DFT results

1. BaAg(CO3)2 (C2/c): r2SCAN (remark: without LO-TO splitting) highest zone-center phonon frequency 1529 cm-1